[PBEsol] FeB-type zirconium monogermanide (0 0 1), 13.4 Å film: surface energy = 1.60 J/m2
[PET-OMat-S (machine-learned potential)] RhNi4Cu4 in I4/mmm, (001) surface, 3.5 Å film: surface energy = 2.00 J/m2
[r2SCAN] Cu2Ni2Ru (11-20) in R-3m, No. 166, 5.1 Å film (remark: doubtful: it includes the strain energy of another functional's geometry): surface energy = 2.34 J/m2
[HSE06] Sc2Y2Ge2N (1 0 0) in I4/mmm, No. 139, 4.3 Å film (remark: doubtful: it includes the strain energy of another functional's geometry): surface energy = 1.40 J/m2
[PBEsol] Ni4La2P3 (1 0 0) in I-4m2, No. 119, 5.9 Å film: surface energy = 1.62 J/m2
[MACE-MPA-0 (machine-learned potential)] B2 uranium antimonide (1 1 0), 10.4 Å film: surface energy = 0.73 J/m2
[HSE06] ordered Mg0.5Zn0.5O (1 0 0) in Pmma, No. 51, 6.4 Å film: surface energy = 0.83 J/m2
[r2SCAN+SOC] BaPt2GeBi (0 1 0) in P21/m, No. 11, 9.3 Å film (remark: doubtful: it includes the strain energy of another functional's geometry): surface energy = 0.63 J/m2